Calculated properties

## Fe$_2$PtNi (Pmmm), +1.2% uniaxial strain along [010]
LDA results
net spin moment: 1.6 Bohr magnetons per atom

## FePt$_2$Ni (Pmmm), -1.2% uniaxial strain along [001]
PBEsol results
net spin moment: 1.0 Bohr magnetons per atom

## Ca2LaRuO6 (#148), using the Sr2LaRuO6 cell parameters
r2SCAN results
net spin moment: 0.3 Bohr magnetons per atom

## Fe$_2$CoPd$_5$ (P4/mmm)
PBEsol results
net spin moment: 1.2 Bohr magnetons per atom

## LuCr4Mn3O12 (Im-3)
PBE+U results
net spin moment: 1.2 Bohr magnetons per atom

## CaCdNi4O8 (F-43m)
revPBE results
net spin moment: 0.3 Bohr magnetons per atom

## NaVF4 (P21/c)
r2SCAN results
net spin moment: 0.3 Bohr magnetons per atom

## Ba$_2$RuNbO$_6$ (P4/mmm), +3% uniaxial strain along [110]
LDA results
net spin moment: 0.1 Bohr magnetons per atom